1. BiIrS in P213: the study of doping limits (r²SCAN+rVV10, against HSE06's band edges) E_pin(p-type) − E_VBM -0.68 eV, n-type doping limit below the conduction band minimum -0.09 eV, larger of the n-type and p-type doping limits -0.09 eV
2. hexagonal InGeAsS in P6_3mc: the study of doping limits (r²SCAN+rVV10, against HSE06's band edges) E_pin(p-type) − E_VBM -0.36 eV, n-type doping limit below the conduction band minimum 0.40 eV